DFT results

Within DFT-r2SCAN, tetragonal MgCdZn2S4 [I-42m, no. 121] (temperature: 500) is found to have a lattice thermal conductivity in its best direction at 500 K by the Boltzmann equation in r2SCAN of 6.21 W/(m K), a mean lattice thermal conductivity with one isotope of each element at 500 K by the Boltzmann equation in r2SCAN of 6.10 W/(m K), a share of the heat-carrying phonons' scattering that is by four-phonon collisions at 500 K by the Boltzmann equation in r2SCAN of 19.9 %, a free path beyond which half of the heat is carried at 500 K by the Boltzmann equation in r2SCAN of 111.3 nm, a lattice thermal conductivity along a at 500 K by the Boltzmann equation in r2SCAN of 6.21 W/(m K) and a lattice thermal conductivity along b at 500 K by the Boltzmann equation in r2SCAN of 6.21 W/(m K).